Calculated properties

Si7C6Ge (space group R3m), at 4 GPa by rev-vdW-DF2 => near-Fermi-level density of states (DOS, window half-width ≈ 0.4 eV) 0.125 states/eV per atom